First-principles data

Task: estimate the r²SCAN result for a Heusler SnVFe$_{2}$(110) slab (top layer SnVFe2, then SnVFe2).
Answer: outer atoms move out from slab middle (Fe) 0.00 Å, outer atoms move out from slab middle (V) -0.22 Å and outer atoms move out from slab middle (Sn) 0.26 Å

Task: estimate the r2SCAN+rVV10 result for a C$_{6}$H$_{6}$CdN$_{10}$O$_{2}$S(101) slab (P$\bar{1}$) (top layer NS, then N).
Answer: outer atoms move out from slab middle (N) 0.25 Å and outer atoms move out from slab middle (S) -0.72 Å